Computed values

Crystal & Space group & System & Theory & Result \\
\hline
Ti2Pd2Al & I4/mmm & - & GGA-PBEsol & logarithmically averaged phonon energy ħω_log 14.1 meV; defect-free London length λ$_{L}$ 50 nm; ξ$_{0}$ (clean limit) 1899 nm; product λ⟨ω²⟩ of EPC constant and mean square phonon frequency 137 meV² \\
α-AuSe & C2/m & - & r²SCAN+rVV10, for the best-conducting or the mean polarisation & lowest plasmon energy ħω_p (highest-conductivity or averaged polarization) 10.12 eV \\
Nd1 Re6 Si2 & P4/mmm & - & r²SCAN & ρ 14.95 g cm⁻³; density of states at the Fermi energy 0.443 per eV per atom \\
PbSn(AsO4)2 & C2/m & - & r²SCAN, of the electrons alone, at long wavelengths & optical refractive index 1.890; double refraction 0.070 \\
Hf1 Ru2 V1 & P4/mmm & - & GGA-PBE & magnetization M 0.14 μB per atom \\
Ca1 N1 Pd1 & P4/mmm & - & r²SCAN & ρ 5.46 g cm⁻³; ΔE vs. competing phases 55 meV atom⁻¹; energy of cohesion 4.28 eV/atom; density of states at the Fermi energy 0.52 per eV per atom \\
monoclinic SmNbO$_{4}$ & - & - & r²SCAN & ρ 6.57 g cm⁻³; ΔE vs. competing phases -126 meV atom⁻¹ \\
Br8 Th1 Ti1 & Cm & - & r²SCAN+rVV10 & magnetization M 0.00 μB per atom \\
C2 N2 Pb1 S2 & C2/c & gap: own, wavelength: 589, thickness: 500 & r²SCAN with independent particles and r²SCAN's gap & high-frequency dielectric constant ε$_{∞}$ in the independent-particle approximation 5.59 \\
ordered Ba$_{0.5}$Sr$_{0.5}$As & P-62m & - & HSE & calculated band gap 0.92 eV \\
B2 O1 Ti2 & R-3m & - & r²SCAN & heat of formation -1.72 eV/atom \\
Au1 Li1 Zn2 & Fm-3m & - & r²SCAN & magnetization M 0.00 μB per atom \\